DFT results

Compound  Space group  System  Functional  Remark  Result  experimental value
Co3N  P6322  -0.5% biaxial strain in the (11-20) plane  GGA-PBEsol  -  electronic DOS in a window of about ±0.2 eV centered on the Fermi energy 1.202 states/eV per atom; spin polarisation in the vicinity of the Fermi level -41.98 %; largest atomic spin magnetic moment 0.833 μB; strain energy E_s 0.543 meV atom⁻¹; direction-averaged in-plane stress σ_ip (positive for tension) -1.966 GPa  -
trigonal LaLuCu2O4  P-3m1, #164  -  PBEsol+DMFT  -  maximum dynamically screened moment of a d shell in the paramagnetic state 0.011 μB; maximum short-time (τ = 0) d-shell moment 0.386 μB  -
monoclinic Co3Ni3Ge2Si4  Pm, #6  under 8 GPa pressure  BEEF-vdW  doubtful: the average over energy may be far from the value at the Fermi level itself, and can even change the other way  electronic DOS in a window of about ±0.4 eV centered on the Fermi energy 0.535 states/eV per atom  -
stibnite Sb2S3  Pnma, #62  -  HSE06+D3(BJ)  -  strong-absorption onset (α = 10 μm⁻¹) 2.148 eV; spectral reflectance at 589 nm 44.83 %; n at 589 nm 5.034; 589 nm extinction coefficient 0.302; n at 193 nm 1.064; 193 nm extinction coefficient 2.177  refractive index = 4.46 (stibnite, at 589.3 nm, 293 K)